When Ge-site Al (site 1 of 3) in germanium carbide (C2) (1/15 substitution) is calculated with r2SCAN, the average DOS within approximately ±0.4 eV of the Fermi level is 0.226 states/eV per atom. We ran r²SCAN+D3(BJ) on PtTe (R-3m) and found that its average DOS within approximately ±0.4 eV of the Fermi level is 0.430 states/eV per atom. When the neutral Pd vacancy in PdPb2 (I4/mcm) (calculated in a cell of 24 atoms) is calculated with PBE, the average DOS within approximately ±0.4 eV of the Fermi level is 0.460 states/eV per atom. We ran PBE on Sn2SiGe3 (Cm) and found that its average DOS within approximately ±0.4 eV of the Fermi level is 0.070 states/eV per atom and its enthalpy of mixing ΔH_mix from the C2/m end members SnSi2 and SnGe2 is 9.765 meV atom⁻¹. We ran PBEsol on S-site P (5-fold site) in nonacobalt octasulfide (I4/mmm) (1/16 substitution) and found that its average DOS within approximately ±0.4 eV of the Fermi level is 0.410 states/eV per atom. When PtNi2CuAl6 (P3m1) is calculated with r²SCAN+rVV10, the average DOS within approximately ±0.4 eV of the Fermi level is 0.209 states/eV per atom. We ran LDA on Cl substituting for C in rock-salt NbC (Fm-3m) (25% Cl) and found that its average DOS within approximately ±0.4 eV of the Fermi level is 0.387 states/eV per atom. We ran PBE on TaNbN2 (P-6m2) and found that its average DOS within approximately ±0.4 eV of the Fermi level is 0.092 states/eV per atom.